Compound	Space group	Method	Formation energy [eV per atom]
PtBaSi	P2_13, cubic	r²SCAN	-1.08
Cs2SnO12H6	P-3	r2SCAN+rVV10	-0.85
AlInPt2Mg4	P-6m2, hexagonal	r²SCAN	-0.66
DyPr2Cs3S6	C2/m, monoclinic	r2SCAN+rVV10	-2.13
YTlSiS4	P2_12_12_1, orthorhombic	r2SCAN+rVV10	-1.37
Ca4SbAs2	I-42d	r2SCAN+rVV10	-1.27
AlFeRh2	Fm-3m, cubic	r²SCAN	-0.72
Ir6CoCr	P-6m2, hexagonal	r²SCAN	-0.08
Zn2SrGeSi	I4mm, tetragonal	r²SCAN	-0.39
Ni2Mo4C	Fd-3m, cubic	r²SCAN	-0.10
In4MgCa3	P4/mmm, tetragonal	r²SCAN	-0.47
Al2Ni9As	P4/mmm, tetragonal	r²SCAN	-0.34
AuBa4S3	Pmmm, orthorhombic	r2SCAN+rVV10	-1.94
AlGa2Sr	Pnma, orthorhombic	r²SCAN	-0.48
InZnSc2	Fm-3m, cubic	r²SCAN	-0.46
Rb2Hg2PdI4	I4/mmm	r2SCAN+rVV10	-0.84
Ba8Au3N	C222	r²SCAN	-0.53
PbLi2SiS4	I-42m, tetragonal	r²SCAN	-1.09
Ho2LaNa3Se6	C2/m, monoclinic	r2SCAN+rVV10	-1.99
Pt6Ni5Hf	Cmmm, orthorhombic	r²SCAN	-0.39
Hf2Sc2C3	C2/m, monoclinic	r²SCAN	-0.83
NaCaYS3O12	R3c, rhombohedral	r²SCAN	-2.26
Ti3Nb2Rh	Cmmm	r²SCAN	-0.28
Ni2Ce3Si4	C2/m, monoclinic	r²SCAN	-0.81